Simulation summary

At the r2SCAN+D3(BJ)-ATM level, ordered CdGe$_{0.5}$Si$_{0.5}$N$_{2}$ (space group I$\bar{4}$) shows an electron effective mass m* of 0.23 m₀.
According to PET-OMat-S (machine-learned potential), BaAg$_{4}$As$_{2}$ (space group R$\bar{3}$m) has an E$_{form}$ of -0.33 eV atom⁻¹.